{"compound": "VGa3", "space_group": "I4/mmm", "system": "(100) surface, 3.7 Å film", "method": "r2SCAN+SOC", "N(E) within ~0.2 eV of EF [states/eV per atom]": 0.674, "largest atomic spin magnetic moment [Bohr magnetons]": 2.402, "largest absolute orbital contribution to an atom's magnetic moment [Bohr magnetons]": 0.046}
{"compound": "L10 AuCu (101) surface", "space_group": "P4/mmm", "system": "15.5 Å film", "method": "r2SCAN+SOC", "remark": "doubtful: it includes the strain energy of another functional's geometry", "surface energy γ [J/m²]": 1.15}
{"compound": "LaScZn2", "space_group": "P4/mmm", "system": "Zn_i^{0} defect, 32-atom cell, from the pure elements", "method": "HSE", "remark": "doubtful: it includes the strain energy of another functional's geometry", "formation enthalpy [eV]": 1.75}
{"compound": "BaGdO3 (10-10) surface", "space_group": "R-3c", "system": "3.6 Å film", "method": "HSE", "largest atomic spin magnetic moment [Bohr magnetons]": 6.871}
{"compound": "InLaMgZn2 (100) surface", "space_group": "I-4m2", "system": "6.6 Å film", "method": "HSE", "theoretical energy band gap [eV]": 0.00}
{"compound": "SbYZr", "space_group": "I4/mmm", "system": "V_Zr^{0} defect, 30-atom cell, from the pure elements", "method": "MACE-MPA-0 (machine-learned potential)", "formation enthalpy [eV]": 1.42}
{"compound": "TiCoGe", "space_group": "Pnma", "method": "MS0", "theoretical energy band gap [eV]": 0.00}
{"compound": "GaMn2V (110) surface", "space_group": "Fm-3m", "system": "4.1 Å film", "method": "r²SCAN", "remark": "doubtful", "N(E) within ~0.2 eV of EF [states/eV per atom]": 0.645, "spin polarization near EF [%]": -31.75, "largest atomic spin magnetic moment [Bohr magnetons]": 3.838}
{"compound": "chalcopyrite copper aluminum disulfide", "space_group": "I-42d", "system": "vanadium-for-Cu substitution, 1 in 10", "method": "HSE", "substitutional energy [eV]": 0.33}
{"compound": "LiNbOsSn", "space_group": "F-43m", "method": "r²SCAN", "cell parameter a [Å]": 6.330, "mass per unit volume [g cm⁻³]": 10.70, "average nearest-neighbour interatomic distance [Å]": 2.741, "minimum nearest-neighbour distance [Å]": 2.741}
{"compound": "Cu8Li5Zn", "space_group": "C2/m", "method": "PET-MAD-S 1.6 (machine-learned potential)", "K0 [GPa]": 78}
{"compound": "La3InGe", "space_group": "Fmmm", "system": "(110) surface, 5.8 Å film", "method": "r²SCAN", "average nearest-neighbour interatomic distance [Å]": 2.964, "vertical distance between the film's topmost and bottommost nuclei [Å]": 5.319, "minimum nearest-neighbour distance [Å]": 2.878}
{"compound": "RuTa6W5 (001) surface", "space_group": "Immm", "system": "20.3 Å film", "method": "HSE", "vacuum work function [eV]": 4.90}
{"compound": "Cr3Hf2Si", "space_group": "P63/mmc", "system": "La_Hf defect, 1 in 12", "method": "AM05", "N(E) within ~0.4 eV of EF [states/eV per atom]": 0.921}
{"compound": "Al5CoNiTi", "space_group": "I4mm", "method": "EAM (force field)", "remark": "doubtful: it relaxed to a cell whose proportions differ from the given one's by over 8%", "volume per atom [Å³ per atom]": 15.4}
{"compound": "AgCu3Sr4Zn2", "space_group": "Cm", "method": "MACE-MPA-0 (machine-learned potential)", "volume per atom [Å³ per atom]": 25.9}
{"compound": "MgHg2Zn2Se5", "space_group": "I-4m2", "system": "(100) surface, 4.2 Å film", "method": "HSE", "average nearest-neighbour interatomic distance [Å]": 2.464, "vertical distance between the film's topmost and bottommost nuclei [Å]": 2.904, "minimum nearest-neighbour distance [Å]": 2.379}
{"compound": "AgLuTe2", "space_group": "P-3m1", "method": "optB88-vdW", "theoretical energy band gap [eV]": 0.70}
{"compound": "CdMgSeTe (11-20) surface", "space_group": "R3m", "system": "8.8 Å film", "method": "HISS+SOC", "remark": "doubtful: it includes the strain energy of another functional's geometry", "surface energy γ [J/m²]": 0.33}
{"compound": "Pb5SSe3Te (100) surface", "space_group": "I4mm", "system": "6.5 Å film", "method": "BLYP", "remark": "doubtful: it includes the strain energy of another functional's geometry", "surface energy γ [J/m²]": 0.27}
{"compound": "CaLaRh2Sn4", "space_group": "P-1", "method": "AM05", "remark": "doubtful: it includes the strain energy of another functional's geometry", "energy relative to the composition-weighted average of CaRhSn2 and LaRhSn2 in their Cmcm forms [meV/atom]": 0.871}
{"compound": "Cl2CsK4O2Rb", "space_group": "P4/m", "method": "HSE", "K0 [GPa]": 36}
{"compound": "ISbZn", "space_group": "Cmcm", "system": "isolated sheet, 1 layer", "method": "r2SCAN+rVV10", "theoretical minimum direct band gap [eV]": 0.986}
{"compound": "Co7Nb4Ti2", "space_group": "R3m", "system": "Ta_Ti defect (15-fold site), 1 in 8", "method": "r2SCAN+rVV10", "N(E) within ~0.4 eV of EF [states/eV per atom]": 1.064, "spin polarization near EF [%]": -5.41, "total spin magnetic moment of the cell [Bohr magnetons]": 36.27, "largest atomic spin magnetic moment [Bohr magnetons]": 1.838}